r2SCAN meta-GGA predicts that SrCo2GeAs in I4mm, tetragonal has a Drude plasma frequency of 3.01 eV, a root-mean-square Fermi velocity of 3.76 ×10⁵ m/s, an interconnect figure of merit ρλ of 21.7 ×10⁻¹⁶ Ω m², a smallest principal plasma frequency of 2.98 eV, a maximum plasma frequency of 3.02 eV and a ρλ product along the best axis of 21.1 ×10⁻¹⁶ Ω m². r2SCAN meta-GGA gives Ta5Mn4Ru in P4/mmm, tetragonal a Drude plasma frequency of 4.07 eV, a root-mean-square Fermi velocity of 5.83 ×10⁵ m/s, an interconnect figure of merit ρλ of 17.9 ×10⁻¹⁶ Ω m², a smallest principal plasma frequency of 3.41 eV, a maximum plasma frequency of 4.37 eV and a ρλ product along the best axis of 15.4 ×10⁻¹⁶ Ω m².